1. gas-phase dissociative ionization e⁻ + c-C4H7F → C4H7 (SMILES [CH]1CCC1) + F⁺ + 2 e⁻, parent molecule: fluorocyclobutane: B2GP-PLYP-D3(BJ)//ωB97X-D3(BJ) (remark: this method's mean absolute error is over its lab check's limit) Eth (thermochemical, 0 K) 22.26 eV
2. (2×1)-reconstructed Si(100) carrying one F on every dimer atom, etch step (*O)2(*SiF)SiF + F(g) → (*O)(*SiF)SiF2 + *O• (F• breaking the Si-O back bond, from the Si side; O inserted in two of its back bonds), cell area 1.18 nm²: RPBE//r2SCAN+rVV10 (remark: r2SCAN+rVV10 missed its lab check on barriers; a barrierless path may exist; its electronic state is in doubt; semilocal DFT tends to lower or remove radicals' barriers; the saddle covers only a later part of the step) barrier height measured from the initial state of the reaction path 0.09 eV, TS energy relative to separated reactants -2.79 eV, Ea,overall (largest rise from any state to a later one) 0.09 eV
3. NH3* → NH2* + H* on Mo(110) precovered with 2.7 N(CH3)2/nm², A = 1.12 nm²: rev-vdW-DF2 (remark: this method missed its lab check on clean surfaces' barriers; any barrier to entering the layer is left out) ETS relative to the gas-phase reactant -0.30 eV
4. a free-standing (010) film of 3 cation layers cut from polar orthorhombic (Pca21) Hf0.5Zr0.5O2, polar axis c, Hf and Zr in alternate planes, bare: one-shot HSE06 on r2SCAN+rVV10 orbitals and geometries (remark: not checked against measurements; it may have no barrier to the lower form; only metastable; the k-mesh can miss a band edge) electron affinity (EA) from the bulk conduction band minimum, higher-vacuum-level face 2.86 eV, electron affinity measured from the bulk EC to the lower of the two surface vacuum levels 2.71 eV
5. the gas-phase dissociative electron attachment e⁻ + B2Br4 → BBr2BBr + Br⁻, parent molecule: diboron tetrabromide: r2SCAN-D4//ωB97X-D3(BJ) (remark: not checked against measurements) Eth (thermochemical, 0 K) 0.47 eV
6. clean (0001) surface of ruthenium, reaction [C4H9S]* + HfI4 → I* + [C4H9S]HfI3 at a full inhibitor layer of butanethiol (bound by BuSH → C4H9S* + ½ H2; 5.7 per nm²), supercell area of 1.57 nm²: optB88-vdW//r2SCAN+rVV10 (remark: not checked against measurements; a higher saddle may lie on the way; an inhibitor lifts off the surface, over an unknown barrier; includes a rearrangement of the surface; the top may be a constrained point on the way into the layer) TS energy relative to separated reactants 2.12 eV
7. clean (111) surface of copper, reaction C4H10O3P* + H2O → BuPO3H2 + OH* at a full inhibitor layer of butylphosphonic acid (bound by BuPO3H2 → PC4H10O3* + ½ H2; 5.4 per nm²), supercell area of 1.48 nm²: r2SCAN+rVV10 (remark: this method missed its lab check on layers' densities and losses; other bonds change too) TS energy relative to separated reactants 0.55 eV, reaction energy with the products still adsorbed, referenced to the separated reactants 0.10 eV, ΔEr for non-interacting reactants going to non-interacting products 1.71 eV, product desorption energy 1.61 eV
8. the reaction CH3C(CH2)NH2* → CH3C(CH)NH2* + H* on Rh(111): r2SCAN+rVV10//rev-vdW-DF2 (remark: the same calculation in rev-vdW-DF2 missed its lab check; the slab's lower magnetic state isn't used) energy barrier for the surface reaction from the adsorbed initial state 0.32 eV, ETS relative to the gas-phase reactant -1.88 eV
9. Al(Me-amd)(CH3)2(ads) → Al(CH3)2(ads) + Me-amd(ads) on RhAl(110) (Al/Rh-terminated), Me-amd: N,N'-dimethylacetamidinate: harmonic transition-state theory on optB88-vdW//rev-vdW-DF2 (remark: the same calculation in rev-vdW-DF2 missed its lab check on barriers; only an estimate, as no saddle converged) log₁₀ of the forward rate constant kf (s⁻¹) at 200 °C 11.7, log₁₀ of the forward rate constant kf (s⁻¹) at 300 °C 11.9, log₁₀ of the forward rate constant kf (s⁻¹) at 400 °C 12.1, log₁₀(k_−1/s⁻¹), reverse step, per site with θ = 1 for each reacting adsorbate, T = 300 °C 12.4, log10 of the reaction probability per gas-surface collision at 300 °C 0.0
10. reduced-density amorphous InGaZnO4 (ρ = 4.75 g cm⁻³), O atom (bonded to 1 In and 2 Ga at 1.86 to 2.12 Å), no defects, quench #1: LAK on r2SCAN geometries (remark: such values missed their lab check; a learned potential made the glass) C_Q(¹⁷O) 4.61 MHz
11. pristine (0001) facet of α-phase Al2O3, surface Al atom (bonded to 3 O, and to Se of the adsorbate; 0.6 Å above the adsorbate-free surface's top heavy atom) beside reacted H2Se (split into HSe (on Al) and H (on O)), 0.73 nm⁻² coverage: r2SCAN+rVV10 (remark: other products may be lower) minimum bond distance r_min(Al–O) 1.72 Å, distance from Al to its farthest bonded O neighbor 1.89 Å, substrate–adsorbate bond distance d(Al–Se) 2.35 Å
12. zinc-blende Si0.5Ge0.5, point defect Ga_i, atomically ordered alloy, minimum-energy site along the migration pathway: r2SCAN (remark: not checked against measurements) elastic dipole P at charge +1, Fermi level at the valence band maximum, with Pij = P δij (positive for expansion of the host) 9.4 eV
13. B3C2Nb4 (Cmcm, no. 63), at the r2SCAN equilibrium geometry, lattice constants ordered c < a < b: r2SCAN + Boltzmann transport with a constant mean free path (remark: this method missed its lab check; so anisotropic that a polycrystal's value can lie far from the mean) Hall carrier concentration nH at 295 K (from the magnitude of the mean RH) 1.18 ×10²² cm⁻³, Hall mobility per nanometre of carrier mean free path (T = 295 K) 2.51 cm2/V·s
14. clean TiN(100) surface, C atom (bonded to H, C and N; one of 2 alike) of intact adsorbed 1,3-dimethylimidazol-2-ylidene, 0.86 nm⁻² coverage: r2SCAN ΔSCF on r2SCAN+rVV10 geometries (remark: not checked against measurements) initial-state part of the C 1s shift (relative to C bonded to H, C and N in gaseous IMe, after adding the adsorbate-free surface's work function) 1.16 eV
15. amorphous indium gallium zinc oxide with an atomic ratio of In:Ga:Zn = 1:1:4, O atom (bonded to 1 In, 1 Ga and 1 Zn; 3.04 Å from the defect) at an O vacancy (charge 0; the missing O was bonded to 1 In, 1 Ga and 1 Zn; nearest metals In at 1.1 Å, Zn at 1.8 Å, Ga at 2.9 Å, Zn at 3.1 Å and Zn at 3.3 Å): HSE06 on r2SCAN geometries (remark: such values missed their lab check; a learned potential made the glass) C_Q(¹⁷O) 4.26 MHz
16. gas-phase dissociative electron attachment e⁻ + Si(SiMe3)F2 → Si(SiMe3)F⁻ + F: CCSD(T)//ωB97X-D3(BJ) (remark: not checked against measurements) Eth (thermochemical, 0 K) 4.42 eV